PBEsol+DMFT gives orthorhombic iron ruthenium phosphide (FeRuP₂) (Imm2) a largest local d moment surviving at long times in the paramagnet of 0.313 μ_B, a highest instantaneous on-site magnetic moment of the d electrons of 1.728 μ_B and a mass enhancement m*/m of 1.377.